formula; space group; functional; remark; result
Rb3TaPoSe3; R3m, no. 160; r²SCAN+rVV10; -; "E_hull 37 meV/atom; cohesion energy 3.83 eV per atom; density ρ 4.91 g cm⁻³; DFT+SOC formation energy -1.135 eV per atom"
Li3ErY2Se6; C2/m, no. 12; r²SCAN shifted to the HSE06 gap; 4f levels left out; "theoretical offset of the absorption onset above the band gap 1.17 eV; direct absorption edge (α = 10 μm⁻¹) 3.63 eV; direct contribution to the absorption coefficient at 589 nm 0.00 per μm; ideal solar cell efficiency η (thickness L = 0.5 μm, direct absorption) 0.7 %"
V3CrIn2C2; P3m1, no. 156; r2SCAN meta-GGA; -; "zz component of the Cr electric-field-gradient tensor in its principal axis system 1.97 ×10²¹ V/m²; asymmetry parameter of the electric field gradient at Cr 0.00; magnitude of e²qQ/h at the Cr site 7.13 MHz; position of the highest-frequency peak in the chromium NQR spectrum 3.56 MHz"
Ca2Ni6SiP; R-3m, no. 166; r2SCAN meta-GGA; -; "unscreened Drude plasma energy 3.14 eV; smallest principal value of unscreened ħω_p 2.06 eV; lowest-energy plasmon 12.49 eV; plasmonic FOM (−Re ε/Im ε) at 633 nm 0.40; αs (opaque sample) 40 %; T_lum (film thickness 10 nm) 29 %"
CsSi2BO6; I41/acd; r2SCAN meta-GGA; -; "Pugh's ratio B/G 1.68; longitudinal sound velocity 6.88 km/s; shear-wave speed cs 3.96 km/s; Debye velocity 4.40 km/s; θ_Debye 547 K; minimum lattice contribution to the thermal conductivity 1.4 W/mK"
C19H14NOPS; P-1, no. 2; r²SCAN+rVV10; -; "E_hull 207 meV/atom; cohesion energy 5.27 eV per atom; density ρ 1.41 g cm⁻³"
MgPdGa6; C2/m, no. 12; r2SCAN meta-GGA; -; "L* 91; a* 0.00; CIELAB b* 0.00; CIE 1976 a,b chroma 0.00"
KHgSbS3; C2/c, no. 15; r²SCAN+rVV10; -; "Bader partial charge averaged over K sites 0.82 e; Bader partial charge averaged over Hg sites 0.61 e; Bader partial charge averaged over Sb sites 1.16 e; Bader partial charge averaged over S sites -0.86 e"
K4V2O5S2; C2/m; r²SCAN shifted to the HSE06 gap; -; "direct absorption edge (α = 1 μm⁻¹) 2.99 eV; theoretical offset of the absorption onset above the band gap 0.20 eV; direct absorption edge (α = 10 μm⁻¹) 3.28 eV; direct contribution to the absorption coefficient at 589 nm 0.00 per μm; ideal solar cell efficiency η (thickness L = 0.5 μm, direct absorption) 4.4 %"
WCoIr2; Amm2, no. 38; r2SCAN meta-GGA; -; "NN Co–Ir separation 2.62 Å; NN W–Ir separation 2.63 Å; distance between nearest iridium atoms 2.66 Å"
LaMnN2; Pmmn, no. 59; r2SCAN meta-GGA; -; E_form -1.1 eV per atom
CaMgAu2Zn2; P-3m1; r2SCAN meta-GGA; -; E_form -0.6 eV per atom
SmIrSb; Pnma, no. 62; r2SCAN meta-GGA; -; "elastic constant C44 68.8 GPa; elastic constant C55 57.6 GPa; elastic constant C66 46.2 GPa"
Pd2Pt7CuSb2; Cmmm; r2SCAN meta-GGA; -; "reflectance (λ = 450 nm) 62 %; reflectance (λ = 550 nm) 63 %; reflectance (λ = 633 nm) 64 %; reflectance (λ = 650 nm) 64 %"
Y2Ir4AlSn3; P-4m2, no. 115; r2SCAN meta-GGA; -; "abs. cross section per particle volume (small sphere in water, 400–700 nm) 18 μm²/μm³; abs. cross section per particle volume (small sphere in water, 700–1350 nm) 6.5 μm²/μm³"
Cs3TaCl7; P4/mbm; r²SCAN+rVV10; -; tantalum site moment 0.54 Bohr magnetons
Ag3PuCl6; R-3, no. 148; r²SCAN+rVV10 shifted to the HSE06 gap; -; "zero-frequency electronic refractive index 1.85; high-frequency dielectric constant ε∞ 3.42; refractive index at 589 nm 1.88; Δn(λ → ∞) 0.032; optical anisotropy Δn (589 nm) 0.037; Vd 38"
CsVH2Cl8; C2/m, no. 12; r²SCAN + spin-orbit coupling; -; "spin-orbit-induced spin splitting in the valence band 0.00 meV; spin-splitting parameter α of the valence band 0.00 eV Å; conduction band spin-splitting energy 0.00 meV; spin-splitting parameter α of the conduction band 0.00 eV Å"
Co2Ni3Rh2; C2/m; r2SCAN meta-GGA; -; "ρλ along the worst axis 10.4 ×10⁻¹⁶ Ω m²; transport spin polarization 24 %"
VIr2Zn2; Cmmm; r2SCAN meta-GGA; -; "ωp 5.33 eV; root-mean-square Fermi velocity 5.50 ×10⁵ m/s; ρ0λ product 10.5 ×10⁻¹⁶ Ω m²; lowest Drude plasma frequency 4.94 eV; max. plasma freq. 5.58 eV; figure of merit ρλ along the optimal transport axis 9.43 ×10⁻¹⁶ Ω m²"
Nb2MnRu3; P63/mmc, no. 194; r2SCAN meta-GGA; -; "NN Mn–Ru separation 2.49 Å; NN Nb–Ru separation 2.87 Å"
Ce2SbS5Br; P21/c, no. 14; r2SCAN meta-GGA; -; "valence band edge splitting ΔEv between spin channels 1.13 eV; conduction band edge splitting ΔEc between spin channels 0.26 eV"
Cs2BeBr4; P21/m, no. 11; r²SCAN+rVV10; -; "electron effective mass mn* (density of states) 0.36 m₀; effective density of states in the conduction band at 300 K 5.4e+18 cm^-3; energy distance from the lowest conduction band to the next 0.66 eV; effective mass of holes 1.6 m₀; mh* (DOS) 3.2 m₀; Nv at 300 K 1.4e+20 cm^-3"
CaScAg6; C2/m; r2SCAN meta-GGA; -; "L* 80; a* 0.00; CIELAB b* 4; CIE 1976 a,b chroma 4"
Ca2Mg3Au9; C222, no. 21; r2SCAN meta-GGA; -; "reflectance dip wavelength 650 nm; reflectivity at the dip wavelength 66 %"
CoPt6Cu; Fm-3m, no. 225; r2SCAN meta-GGA; -; "Co spin moment magnitude (with SOC) 2.27 Bohr magnetons; Pt spin moment magnitude (with SOC) 0.19 Bohr magnetons; total spin magnetization with SOC 3.17 μB per formula unit"
RbK2BAs2; C2/c, no. 15; r²SCAN+rVV10; -; "zz component of the As electric-field-gradient tensor in its principal axis system -2.43 ×10²¹ V/m²; asymmetry parameter of the electric field gradient at As 0.13; magnitude of e²qQ/h at the As site 18.3 MHz; position of the highest-frequency peak in the arsenic NQR spectrum 9.18 MHz"
C20H32Cl9In3P4; P1, no. 1; r²SCAN+rVV10; -; "elastic constant C44 4.9 GPa; elastic constant C55 4.0 GPa; elastic constant C66 4.3 GPa; elastic constant C14 0.4 GPa; elastic constant C15 1.5 GPa; elastic constant C16 -1.4 GPa"
thulium sesquitelluride; Fddd, no. 70; HSE06 hybrid DFT; 4f levels left out; theoretical energy band gap 1.1 eV
Mn2Fe4Ga2C; P4/mmm, no. 123; r2SCAN meta-GGA; -; "unscreened Drude plasma energy 4.10 eV; smallest principal value of unscreened ħω_p 3.76 eV; lowest-energy plasmon 17.06 eV; plasmonic FOM (−Re ε/Im ε) at 633 nm 0.11; αs (opaque sample) 43 %; T_lum (film thickness 10 nm) 26 %"
Sc3Se4; Cmmm; r2SCAN meta-GGA; -; ρλ along the worst axis 28.8 ×10⁻¹⁶ Ω m²
Cu3TiTe2S2; Cmm2; r2SCAN meta-GGA; -; "NN Ti–S separation 2.27 Å; NN Cu–S separation 2.32 Å; NN Cu–Te separation 2.58 Å"